Simulation summary

| compound | symmetry | theory | volume [Å³ per atom] |
|---|---|---|---|
| rhombohedral GeGa2Te4 | R3m | rVV10 | 29 |